- α-quartz silica (space group P3_221), B–vacancy complex (B_Si–V_O), N↑ − N↓ equivalent to 1 μB at q = 0 and 0 μB at q = -1: hybrid DFT (HSE06) (remark: the pair isn't bound at some charges; one vibration describes it poorly; such barriers missed their lab check, and real ones can be far lower) classical e⁻ capture barrier (CCD curve crossing, q_initial = 0) 0.24 eV, nonradiative electron capture barrier in the Marcus approximation, charge state 0 before capture 0.00 eV, Eb,p (classical, CC diagram, q = -1 before capture) 1.48 eV, Eb (Marcus), hole capture, q = -1 0.85 eV
- gas-phase reaction Hf(MeCp)2(CH3)2 + HOSiH2OSiH2OH → Hf(OSiH2OSiH2OH)(MeCp)2(CH3) + CH4, second reactant: a molecular model of a pair of neighbouring silanols; surface modeled: silica: PBE0-D3(BJ)//ωB97X-D3(BJ) (remark: not checked against measurements) ΔHr(T = 298 K) -207.6 kJ mol⁻¹
- Co-decorated Σ9 (114)[1-10] symmetric tilt grain boundary in bcc W, sitting substitutionally on W positions, solute excess counted as 1.17 solute atoms per nm²: DFT-PBEsol (remark: the functionals differ on the solute's moment) magnetic moment at the Co solute site 0.00 μB
- a-SiO2 on (-201)-oriented β-Ga2O3, Ga atom (bonded to 6 O at 1.94 to 2.10 Å; 7.0 Å into the β-Ga2O3 from the interface) in a stack: HSE06 ΔSCF (remark: atoms' shifts narrowly missed their lab check; one small model of the interface) Ga 2p photoemission peak shift on the binding-energy scale, measured from the mean position inside the β-Ga2O3 -0.06 eV
- bare, unpassivated (001) surface of the C54 polymorph of TiSi2, surface Ti atom (bonded to H and 8 Si; level with the adsorbate-free surface's top heavy atom) beside intact adsorbed SiH2Cl2, surface coverage 0.64 nm⁻²: PBEsol ΔSCF on r2SCAN+rVV10 geometries (remark: its lab check passed, but had no case like this; the thin slab distorts; the surface is metastable, as it has a lower form; its calibration, in a metal, may not carry over; at best metastable, as a reacted form is lower) binding energy of the Ti 2p3/2 photoemission line (zero at the Fermi level, calibrated using one measured line) 453.87 eV
- amorphous InGaZnO4 surface with OH at an areal density of 6.9 nm⁻², surface Ga atom (bonded to 4 O; 1.6 Å below the adsorbate-free surface's top heavy atom) beside the adsorbed product of the step O-H* + O-GaMe2* → (O)2GaMe* + CH4 (earlier: GaMe3 binds at O-H and loses Me as CH4), surface coverage 0.86 nm⁻²: r2SCAN ΔSCF on r2SCAN+rVV10 geometries (remark: its lab check passed, but had no case like this; one small patch, and a learned potential made the glass; the surface is metastable, as it has a lower form; its calibration, in a metal, may not carry over; the product may have lower forms) Ga 2p3/2 binding energy (referenced to the vacuum level of the adsorbate-free surface, calibrated to one measured line) 1121.94 eV
- amorphous mixed oxide of indium, gallium and zinc in the atomic proportions 5:1:3, Ga atom (bonded to 4 O; 3.91 Å from the defect) at interstitial H (charge -1; as H on metal; nearest metals Zn at 1.7 Å, Zn at 1.8 Å, Zn at 1.9 Å, In at 3.3 Å and In at 3.3 Å): HSE06 on r2SCAN geometries (remark: such values missed their lab check; a learned potential made the glass; usually not the lowest form at this charge) ⁷¹Ga quadrupolar coupling constant C_Q 11.9 MHz
- bare Si(100), with buckled dimers (p(2×2)), intact adsorbed GaEt3, coverage 0.85 per nm²: r2SCAN on r2SCAN+rVV10 geometries (remark: at best metastable, as a reacted form is lower) adsorbate-induced vacuum level shift relative to the adsorbate-free surface -0.24 eV